Calculated properties

gaseous TiCl4(AsH3) (name: (arsine)tetrachlorotitanium) was studied in binary-encounter-Bethe (BEB) theory on G0W0 levels//ωB97X-D3(BJ) (remark: not checked against measurements), where its electron-impact ionization rate constant (Maxwellian EEDF, T$_{e}$ = 2 eV) equals 4.7e-16 m³/s, its electron-impact ionization rate constant (Maxwellian EEDF, T$_{e}$ = 3 eV) equals 4.5e-15 m³/s, its electron-impact ionization rate constant (Maxwellian EEDF, T$_{e}$ = 5 eV) equals 3.1e-14 m³/s and its electron-impact ionization rate constant (Maxwellian EEDF, T$_{e}$ = 10 eV) equals 1.6e-13 m³/s. Antimony diffusion via vacancies in hexagonal NbSi$_{2}$ (niobium disilicide) in P6$_{2}$22, #180 (on Si's site, paired with a vacancy of Si) was studied in optB86b-vdW on r2SCAN geometries (remark: the same calculation in r2SCAN missed its lab check), where its activation energy of diffusion at a fixed vacancy concentration equals 0.47 eV. N$_{2}$H$_{4}$* dissociating to NH$_{2}$NH* + H* on Ru(0001) at 3.1 Me-amd/nm² (1.59 nm² cell, Me-amd: N,N'-dimethylacetamidinate) was studied in optB88-vdW//rev-vdW-DF2 (remark: the same calculation in rev-vdW-DF2 missed its lab check on clean surfaces' barriers), where its activation energy from the adsorbed reactant equals 0.85 eV and its reverse barrier referenced to the products adsorbed separately equals 1.60 eV. Within DD-PBE0, interstitial H in amorphous In-W oxide (In:W = 14:1) (remark: a learned potential made the glass; not checked against measurements; in r2SCAN it would probably ionise first at most sites) is found to have a site-to-site standard deviation of the lowest H hopping barrier, metal-to-metal hops, q = -1 of 0.37 eV. Pd on Ge's site in diamond-cubic Ge in Fd-3m (in its lowest form at each charge) was studied in r2SCAN meta-GGA (remark: the spin is unsure), where its relaxation volume ΔV$_{rel}$ of the 0 charge state equals -1.3 Å³, its minimum dE_f/dε over defect orientations for biaxial tensile strain in the (001) plane, charge state 0 equals -59 meV/%, its upper bound over defect orientations of the formation energy change per unit tensile biaxial strain in the (001) plane, defect charge 0 equals 140 meV/%, its strain sensitivity of the defect formation energy under [110] uniaxial tensile stress, signed minimum over orientations (q = 0) equals -29 meV/% and its maximum ∂E$_{form}$/∂ε over orientations, uniaxial tension along [110] with lateral relaxation, charge state 0 equals 69 meV/%. Within r2SCAN+rVV10, an O atom (bonded to H and C) of intact adsorbed HCOOH on bare Si0.5Ge0.5(100), with buckled dimers (p(2×2)) (coverage 0.82 per nm²) (remark: one random arrangement of the alloy) is found to have a bonded O–H distance of 1.05 Å, a bonded O–C distance of 1.28 Å and a height along the surface normal, measured from the adsorbate-free slab's topmost heavy atom of 2.5 Å. Within HSE06 on r2SCAN+rVV10 geometries, a bilayer of GaSe-type Ga2SeTe (Se-Ga-Ga-Te from the bottom) on SnSe2 in AbC AccA stacking (sites lettered from the bottom, anions in capitals, strained to a common lattice) (remark: not checked against measurements) is found to have a VB edge position at Γ relative to E$_{vac}$ on the upper side of -5.369 eV, a proportion of the valence-band-edge state localised in layer 1 from the bottom of 0.00 %, a proportion of the valence-band-edge state localised in layer 2 from the bottom of 100 %, a CBM energy at the M point referenced to the top-surface vacuum level of -4.747 eV, a wavefunction weight on layer 1 from the bottom at the conduction band edge E$_{c}$ of 97 % and a wavefunction weight on layer 2 from the bottom at the conduction band edge E$_{c}$ of 3 %. Within HSE06 on r2SCAN geometries, a Ga atom (bonded to 4 O; 3.07 Å from the defect) at an O vacancy with one H 2.0 Å away (charge -1; as H on metal; the missing O was bonded to 3 In; the metals nearest to the vacant site are In at 1.7 Å, In at 1.7 Å, In at 2.2 Å, Ga at 3.6 Å and Ga at 3.6 Å) in amorphous In-Ga-Zn-O (In:Ga:Zn = 3:1:2) (remark: such values missed their lab check; a learned potential made the glass; metals trap two of the electrons, and in HSE06 such forms are almost never as stable as charge +1) is found to have a ⁷¹Ga quadrupole coupling constant (C_Q) of -12.7 MHz. the step in which adsorbed RuCl(CO)$_{3}$ and adsorbed AlH$_{3}$Cl react to give adsorbed RuHCl(CO)$_{3}$ and adsorbed AlH$_{2}$Cl on Al/Ru-terminated RuAl(110) was studied in RPBE//rev-vdW-DF2 (remark: further bonds break past the saddle), where its activation barrier with respect to the separately adsorbed reactants equals 0.49 eV. Fluorine replacing oxygen in wurtzite beryllium monoxide in P6$_{3}$mc, #186 (net spin 1 μB at charge -2 and 0 μB at charge -3, in a metastable form at charge -3) was studied in DD-r2SCAN (remark: one charge is never the lowest (negative U); such values missed their lab check), where its PL FWHM (0 K, hole capture, initial charge -3) equals 0.71 eV. Within binary-encounter-Bethe (BEB) theory on G0W0 levels//ωB97X-D3(BJ), gaseous Y(iPr)Cl2 (name: dichloro(isopropyl)yttrium) (remark: not checked against measurements) is found to have a σ$_{ion}$ (total, electron impact, 10 eV) of 0.274 Å², a σ$_{ion}$ (total, electron impact, 12 eV) of 1.03 Å², a σ$_{ion}$ (total, electron impact, 15 eV) of 3.88 Å², a σ$_{ion}$ (total, electron impact, 20 eV) of 8.75 Å², a σ$_{ion}$ (total, electron impact, 30 eV) of 15.1 Å² and a σ$_{ion}$ (total, electron impact, 50 eV) of 20.0 Å². Within r2SCAN+rVV10, ZrO$_{2}$ (Pca2₁) doped with Sn at 6.25% of the cation sublattice ((111) film at +2% biaxial strain, one quasi-random Zr30Sn2O64 cell, uniform polarization reversal through the tetragonal structure) (remark: this method missed its lab check; real films switch at far lower fields) is found to have an E$_{c}$ (intrinsic, max. path slope, forward) of 7.1 MV/cm and an intrinsic E$_{c}$ from the steepest slope of the path (backward) of 7.6 MV/cm. Within HSE06 hybrid DFT, an O vacancy with added 2 H near the interface of SiO2 on Si(001) (model 3) (0.4 Å into the amorphous SiO2 from interface 1) (remark: one site in one model; not checked against measurements) is found to have a binding energy against dissociation into 2 free H atoms (positive = bound), with charge +2 conserved of 6.16 eV, a binding energy against dissociation into 2 free H atoms (positive = bound), with charge 0 conserved of 4.95 eV, a dissociation energy into 2 free H atoms, Fermi level at the VBM of Si of 4.95 eV, a binding energy relative to 2 free H atoms (positive if bound), Fermi level at mid-gap of Si of 4.95 eV and an E$_{b}$(2 H), free-atom reference, positive if bound, E$_{F}$ at E$_{C}$(Si) of 4.95 eV. the reaction Ti(N(CH3)2)3(Cp)* → Ti(N(CH3)2)2(Cp)* + N(CH3)2* on Si-terminated C54-TiSi2(111) precovered with 17.6 Ti per nm² (1.82 nm² cell) was studied in optB88-vdW//rev-vdW-DF2 (remark: the same calculation in rev-vdW-DF2 missed its lab check on clean surfaces' barriers; the program warned about an electronic state; an adsorbed state may be short-lived; the surface itself rearranges), where its activation energy from the adsorbed reactant equals 0.57 eV. Within harmonic transition-state theory on rev-vdW-DF2, the surface reaction CHCHCHCHC* → CHCHC* + C$_{2}$H$_{2}$* on the Si termination of HfSi(210) indexed with b < c < a (remark: this method missed its lab check on barriers; a much lower path may exist) is found to have a log10(k$_{1}$/s⁻¹), forward step, T = 200 °C of -3.6, a log10(k$_{1}$/s⁻¹), forward step, T = 300 °C of -0.7, a log10(k$_{1}$/s⁻¹), forward step, T = 400 °C of 1.3 and a common logarithm of the rate constant of the back reaction in s⁻¹ per site, at 300 °C and unit coverages of 1.6. Within r2SCAN molecular dynamics, one impact of a neutral 50 eV Ar atom on free-standing single-layer hexagonal BN (incident at 75° from the normal, on a line that passes 1.94 Å from N at the top and 1.56 Å from B at the top, slab at 0 K, depths below the host's highest atom, negative above it) (remark: one trajectory, not a mean) is found to have an instantaneous penetration depth of the projectile at 0.8 fs of -3.48 Å, an instantaneous penetration depth of the projectile at 5 fs of -3.31 Å, an instantaneous penetration depth of the projectile at 9.2 fs of -3.14 Å, an instantaneous penetration depth of the projectile at 13.4 fs of -2.98 Å, an instantaneous penetration depth of the projectile at 17.6 fs of -2.81 Å and an instantaneous penetration depth of the projectile at 21.8 fs of -2.65 Å.